Crystal, Space group, Case, Method, Remark, Result
the reaction CH3C(CH)OH* → CH3C(C)OH* + H* on Rh(111), -, -, harmonic transition-state theory on RPBE//rev-vdW-DF2, -, "log10 of the forward rate constant in s⁻¹ at 200 °C 13.0; log10 of the forward rate constant in s⁻¹ at 300 °C 13.1; log10 of the forward rate constant in s⁻¹ at 400 °C 13.1; common logarithm of the rate constant of the back reaction in s⁻¹ per site, at 300 °C and unit coverages 5.8"
W, Im-3m, "P trapped at a vacancy, P next to 14 W, including the vacancy's formation, P taken from PH3 with release of H2", PBEsol on rescaled r2SCAN geometries, not checked against measurements, E_sol (no ZPE) 0.93 eV; ZPE-corrected solution energy (ZPE from r2SCAN) 0.72 eV
elementary step cyclo[C(CHCH)CHCHCHCHCH]* + O* -> cyclo[C(CHCH)CCHCHCHCH]* + OH* on the Mo(321) surface, -, -, harmonic transition-state theory on optB88-vdW//rev-vdW-DF2, "the same calculation in rev-vdW-DF2 missed its lab check on barriers; the barrier may be too low, as DFT didn't follow the whole path; a lower minimum lies just before the saddle", "log10 k_fwd (s⁻¹ per site, unit coverages) at 200 °C -1.0; log10 k_fwd (s⁻¹ per site, unit coverages) at 300 °C 1.4; log10 k_fwd (s⁻¹ per site, unit coverages) at 400 °C 3.1"
borosilicate glass with an atomic ratio B:Si = 4:15 (modeled as Si30B8O72), -, "reaction Si-O + H2O → Si-OH + H-O of one molecule with one Si-O bond, reacted configuration for one typical 1.63 Å bond, starting first shell of attacked Si: 4 O, of departing O: 2 Si, starting angle at O 124°", r2SCAN+rVV10, the glass is a bond-switching model, partial charge of the attacked silicon from Bader analysis 3.25 e; Bader charge on the leaving O atom -1.46 e; Bader charge of the molecule-derived O -1.51 e; Bader charge q(H) of the transferred atom 0.67 e
InGaZnO4 quenched into the amorphous state at 270 K ps⁻¹, -, "O atom (bonded to 1 In, 1 Ga and 2 Zn; 2.92 Å from the defect) at interstitial H (charge -1; as H on metal; nearest metals In at 1.8 Å, In at 2.8 Å, Zn at 3.1 Å, Ga at 3.1 Å and Zn at 3.3 Å)", r²SCAN, "not checked against measurements; a learned potential made the glass; usually not the lowest form at this charge; without the cell's charged background, about 0.2 eV higher per unit of positive charge; with the core hole its sign may differ", initial-state ΔBE(O 1s) vs. the O mean in the defect-free film 0.48 eV; initial-state chemical shift of the O 1s XPS binding energy from the same atom's defect-free value -0.09 eV
Co(CH3CH(CH2)NC(CH3)NCH(CH3)CH3) adsorbed on Co/Si-terminated CoSi(100), -, -, r2SCAN+rVV10//rev-vdW-DF2, the same calculation in rev-vdW-DF2 missed its lab check; the energy of spin polarization is rev-vdW-DF2's; the slab's lower magnetic state isn't used, "formation energy relative to Co(s), CH4(g), NH3(g) and H2(g) 6.60 eV"
(101)-oriented α-cristobalite SiO2 with a single-silanol surface concentration of 4.9 × 10¹⁴ cm⁻², -, "surface O atom (bonded to H and Si, and to Hf of the adsorbate; donating an H bond to Cl; 0.2 Å above the adsorbate-free surface's top heavy atom) beside the adsorbed product of the step Ta-O-H* + HfCl4 → Ta-O-HfCl3* + HCl (earlier: TaCl5 binds at O-H and loses Cl as HCl, then H2O replaces the grafted group's Cl with OH, releasing HCl (four times)), at a coverage of 0.61/nm²", PBEsol ΔSCF on r2SCAN+rVV10 geometries, "its lab check passed, but had no case like this; the product may have lower forms", "O 1s binding energy (referenced to the vacuum level of the adsorbate-free surface, calibrated to one measured line) 538.98 eV; O 1s binding energy shift relative to the substrate peak 1.04 eV"
initially clean β-Si3N4(10-10) surface after adsorption of 4.5 HF molecules per nm², -, A = 1.32 nm² per surface cell, r2SCAN+rVV10, "a rebuilt layer, which a real surface needn't reach; from a provisional projection", "H-N ICOHP (avg.), added H attached to 1 N -8.68 eV; ICOBI_avg (H–N) for added H with 1 H–N bonds 0.86"
free-standing (001) slab of polar orthorhombic (Pca21) HfO2 with 6 cation layers, -, "polar axis c, 1×2 cell, with 2 × (OH⁻ added on the positive face and H⁺ added on the negative face), doped with 1 Nb for Hf and 1 N for O per 52 Å² cell, dopants in the outermost cation layer at the polarization's negative face", r2SCAN on r2SCAN+rVV10 geometries, the same calculation in r2SCAN+rVV10 missed its lab check, segregation energy from the film's middle (negative if favorable) -1.218 eV per Nb
F on O's site in amorphous In-Ga-Zn oxide (In:Ga:Zn = 4:1:1), -, "charge +1, as a fluoride ion, with F bonded to In at 2.08 Å, In at 2.28 Å, In at 2.61 Å", r²SCAN, a learned potential made the glass, highest harmonic LVM wavenumber of the defect in a rigid host 442 cm-1; Bader charge q_Bader of that F -0.80 e
a-Al2O3 with an OH site density of 7.2 sites/nm², -, "reaction [C4H4N]* + MoO2Cl2 → Cl* + [C4H4N]MoO2Cl at a full inhibitor layer of pyrrole (bound by pyrrole + OH* → C4H4N* + H2O; 2.7 per nm²), less one molecule per cell,, slab cell with a surface area of 1.11 nm²", r2SCAN+rVV10, not checked against measurements; one patch of a glass that a learned potential made; the slab has a lower form, "reaction energy with the products still adsorbed, referenced to the separated reactants -0.03 eV; reaction energy including product desorption, relative to the separated reactants 0.38 eV"
"aqueous SiH(GeH3)F-GeH3 + F⁻ reaction (Si–Ge cleavage, SiGe cluster model)", -, "3 additional explicit water molecules, 1 M etchant, associative mechanism", LC-ωPBE-D3(BJ)/SMD//B3LYP-D4, "this method missed its lab check; no saddle was found, so a constrained structure stands in for it", Gibbs free energy of TS3 (Si-O bond formation) relative to the separated reactants at 25 °C 65.2 kJ/mol
gaseous RuCl3Br⁺, -, "doublet, cation of: bromotrichlororuthenium", r2SCAN-D4//ωB97X-D3(BJ), -, electronic energy of the quartet relative to the doublet 0.16 eV
Ca2 Ge1 Pt2, "C2/c, No. 15", r2SCAN-optimized geometry with lattice parameters b < c < a, r2SCAN + Boltzmann transport with a constant relaxation time, this method missed its lab check on Hall coefficients for a constant mean free path; the mean Hall coefficient's sign depends on the scattering that is assumed; so anisotropic that a polycrystal's value can lie far from the mean, "ordinary Hall coefficient R_0 in the weak-field limit at 295 K, averaged over directions (negative for electron-like carriers) 0.383 ×10⁻¹⁰ m³/C"
Ca1 Pt5, "P6/mmm, No. 191", "(11-20)-oriented single crystal, current in the (11-20) plane at 90° to [0001], completely diffuse boundary scattering at the surfaces", r2SCAN + a Boltzmann size-effect model, not checked against measurements; its bulk resistivity comes from a calculation that missed its lab check, thin-film resistivity at 295 K and 5 nm thickness 37.0 micro-ohm cm; thin-film resistivity at 295 K and 10 nm thickness 28.6 micro-ohm cm; thin-film resistivity at 295 K and 20 nm thickness 24.3 micro-ohm cm
the gas-phase dissociation TaF3Cl2 → TaF2Cl2 + F, -, -, B2GP-PLYP-D3(BJ)//ωB97X-D3(BJ), not checked against measurements, BDE(0 K) 5.75 eV